Calculated properties

crystal & system & functional & remark & result \\
\hline
bare GaN(10-10) & reaction GaH(g) → GaH* (adsorption of a growth species), in-plane supercell area 1.32 nm² & r2SCAN+rVV10 & not checked against measurements & adsorption energy (negative values indicate binding) -2.64 eV \\
atomic P on the Al/Co-terminated CoAl(110) surface & 1.5 P atoms/nm², most stable site & r2SCAN+rVV10 on rescaled rev-vdW-DF2 geometries & the same calculation in rev-vdW-DF2 missed its lab check on pure metals; the slab may have a lower magnetic state & energy of adsorption per phosphorus atom from PH3 gas with 3/2 H2 gas given off (negative for an exothermic process) -1.56 eV \\
AlMe3 adsorbed on fluorinated bixbyite In2O3(111), with 3.4 bridging F per nm² & coverage 0.56 per nm², intact & HSE06-D3//r2SCAN+rVV10 & not checked against measurements; at best metastable, as a reacted form is lower in r2SCAN+rVV10 & energy of adsorption from one-half of an isolated hexamethyldialuminum molecule -1.57 eV \\
one H2 molecule on free-standing graphene with a six-atom hole (one ring) & - & RPBE-D3(0) on r2SCAN+rVV10 geometries & r2SCAN+rVV10 missed its lab check on the few such cases measured; the molecule can also react with the sheet & adsorption energy E_ads in the physisorbed state (negative when bound) -0.064 eV \\
AlMe3 adsorbed on fluorinated rutile TiO2(110), with 5.2 terminal F and 5.2 bridging F per nm² & molecular adsorbate, areal density 0.87 nm⁻² & HSE06-D3//r2SCAN+rVV10 & not checked against measurements; the gap nearly closes, so it's sensitive to the cell and method; depends on the slab's thickness; the surface is metastable, as it has a lower form; at best metastable, as a reacted form is lower in r2SCAN+rVV10 & energy of adsorption from one-half of an isolated hexamethyldialuminum molecule 0.07 eV \\
adsorbed H atom on Al3Ti(110) with Al termination & lowest-energy site at a coverage of 1.4 H/nm² & BEEF-vdW on rescaled rev-vdW-DF2 geometries & the same calculation in rev-vdW-DF2 missed its lab check on pure metals & chemisorption energy of hydrogen (reference: 0.5 H2 gas, exothermic negative) 0.00 eV \\
AlMe2Cl adsorbed on fluorinated monoclinic ZrO2(-111), with 18.0 F per nm² & coverage 0.75 per nm², intact & r2SCAN+rVV10 & not checked against measurements; the surface is metastable, as it has a lower form; at best metastable, as a reacted form is lower in r2SCAN+rVV10; a bond of the surface opens & E_ads (vs. ½ [AlMe2Cl]2) -0.74 eV \\
atomic O on the Si-terminated Mo3Si(110) surface & 1.5 O atoms/nm², most stable site & RPBE on rescaled rev-vdW-DF2 geometries & the same calculation in rev-vdW-DF2 missed its lab check on pure metals & adsorption energy Ead of oxygen with μ_O = E(H2O) − E(H2) (gas-phase molecules, Ead < 0 exothermic) -0.29 eV \\
BH3 on p(2×2)-O/Ru(0001), 0.25 ML O in hcp hollows & molecular adsorbate, areal density 0.99 nm⁻² & rev-vdW-DF2 & not checked against measurements; at best metastable, as a reacted form is lower in r2SCAN+rVV10 & adsorption energy relative to ½ B2H6 -1.18 eV \\
AlCl3 on AlN(0001) terminated by a 3:1 mix of OH and H2O on the top Al atoms & molecular adsorbate, areal density 1.00 nm⁻² & rev-vdW-DF2//r2SCAN+rVV10 & not checked against measurements; the slab has an unscreened polarization field; the surface is metastable, as it has a lower form; a bond of the surface opens & adsorption energy relative to ½ Al2Cl6 -1.96 eV \\
one Ne atom on free-standing graphene with a 21.8° tilt boundary of pentagons and heptagons & - & rev-vdW-DF2 on r2SCAN+rVV10 geometries & r2SCAN+rVV10 missed its lab check on the few such cases measured & adsorption energy E_ads in the physisorbed state (negative when bound) -0.038 eV \\
AlCl3 adsorbed on 4H-SiC(000-1) with monolayer H termination of the top C atoms & molecular adsorbate, areal density 1.02 nm⁻² & HSE06-D3//r2SCAN+rVV10 & not checked against measurements & adsorption energy relative to ½ Al2Cl6 0.05 eV \\
isolated CO molecule on a freestanding monolayer of hexagonal BN with a four-atom nanopore (one nitrogen atom and its three neighbors missing) whose 6 rim atoms are replaced by oxygen & - & rev-vdW-DF2 on r2SCAN+rVV10 geometries & r2SCAN+rVV10 missed its lab check on the few such cases measured & adsorption energy E_ads in the physisorbed state (negative when bound) -0.156 eV \\
bare InN(11-20) & reaction GaCl(g) → GaCl* (adsorption of a growth species), in-plane supercell area 1.40 nm² & ωB97M-V//r2SCAN+rVV10 & not checked against measurements & adsorption energy (negative values indicate binding) -2.31 eV \\
AlMe3 adsorbed on hydroxylated wurtzite ZnO(0001), with 5.6 bridging OH per nm² & coverage 0.92 per nm², intact & ωB97M-V//r2SCAN+rVV10 & not checked against measurements; partly dissociated, with a bond stretched by over 18%; the slab has an unscreened polarization field; at best metastable, as a reacted form is lower in r2SCAN+rVV10; a bond of the surface opens & energy of adsorption from one-half of an isolated hexamethyldialuminum molecule -1.78 eV \\
GaAs(111)B-2×2 free of foreign adsorbates & reaction GaCl(g) → GaCl* (adsorption of a growth species), in-plane supercell area 1.66 nm² & rev-vdW-DF2//r2SCAN+rVV10 & not checked against measurements; a bond of the slab itself opens & adsorption energy (negative values indicate binding) -0.76 eV \\
one Ar atom on free-standing monolayer 1H-WS2 with one S vacancy in the upper face & - & RPBE-D3(0) on r2SCAN+rVV10 geometries & r2SCAN+rVV10 missed its lab check on the few such cases measured & adsorption energy (in its physisorption well on the upper side, negative if bound) -0.159 eV \\
AlCl3 adsorbed on α-quartz SiO2(10-10) with 7.6 vicinal silanols per nm² & coverage 0.76 per nm², intact & RPBE-D3//r2SCAN+rVV10 & the same calculation in r2SCAN+rVV10 missed its lab check & adsorption energy relative to ½ Al2Cl6 -0.85 eV \\
AlCl3 on rutile-phase SnO2(110) bearing 4.7 singly coordinated OH and 4.7 bridging OH per nm² & molecular adsorbate, areal density 0.78 nm⁻² & ωB97M-V//r2SCAN+rVV10 & not checked against measurements; depends on the slab's thickness; a bond of the surface opens & adsorption energy relative to ½ Al2Cl6 -1.62 eV \\
AlCl3 adsorption on Ge(100)-2×1 with a single Cl on each atom of every dimer & molecular adsorbate, areal density 0.78 nm⁻² & rev-vdW-DF2//r2SCAN+rVV10 & not checked against measurements & adsorption energy relative to ½ Al2Cl6 -0.05 eV \\
adsorbed AlCl3 on the Si0.5Ge0.5(100)-2×1 surface with singly H-terminated dimers (one H per dimer atom) & molecular adsorbate, areal density 0.82 nm⁻² & RPBE-D3//r2SCAN+rVV10 & not checked against measurements; one random arrangement of the alloy & adsorption energy relative to ½ Al2Cl6 -0.21 eV \\
AlMe2Cl adsorbed on hydroxylated α-Al2O3(0001), with 15.3 bridging OH per nm² & coverage 0.73 per nm², intact & RPBE-D3//r2SCAN+rVV10 & not checked against measurements & E_ads (vs. ½ [AlMe2Cl]2) -1.20 eV \\
atomic Cl on the Al-terminated θ-CuAl2(001) surface & lowest-energy site at a coverage of 1.4 Cl/nm² & rev-vdW-DF2 & this method missed its lab check on pure metals & adsorption energy (Cl taken from gaseous HCl minus ½ H2, negative if exothermic) -1.58 eV \\
atomic F on the Si-terminated tetragonal MoSi2(112) surface & 1.2 F atoms/nm², most stable site & RPBE on rescaled rev-vdW-DF2 geometries & the same calculation in rev-vdW-DF2 missed its lab check on pure metals & adsorption energy (F taken from gaseous HF minus ½ H2, negative if exothermic) -1.59 eV \\